Within PET-OMat-S+D3(BJ) (machine-learned potential), monoclinic BaSrAg2S2Se (Cm) (under 3 GPa) is found to have a volume per atom of 25 Å³/atom.
Within DFT (PBEsol), trigonal ScInWO6 (P-31c) (remark: without LO-TO splitting) is found to have an ω_max(Γ) of 796 cm^-1.
Within MACE-MPA-0+D3(BJ) (machine-learned potential), monoclinic Ba2CuAgCd2S5 (Cm) (under biaxial strain of +2.25% in the (001) plane) is found to have an elastic strain energy of 5.861 meV per atom and a mean in-plane stress σ_∥ (positive = tensile) of 1.752 GPa.
cubic Ca4Po3Te (Pm-3m) was studied in r2SCAN meta-GGA (remark: without LO-TO splitting), where its ω_max(Γ) equals 158 cm^-1.
triclinic ordered MgAs0.5P3.5 (P1) was studied in r2SCAN meta-GGA, where its volume per atom equals 20 Å³/atom.
tetragonal ordered Mg0.2Zn0.8O (I-4m2) was studied in r2SCAN meta-GGA, where its static k value equals 8.
Within rev-vdW-DF2, rhombohedral bismuth(III) telluride (R-3m) (+3% axial strain in the [11-20] direction) is found to have an elastic strain energy of 4.268 meV per atom and a uniaxial stress (tension positive) of 1.254 GPa.
Within DFT (PBEsol), orthorhombic SnGe2N4 (Imma) (remark: without LO-TO splitting) is found to have an ω_max(Γ) of 776 cm^-1.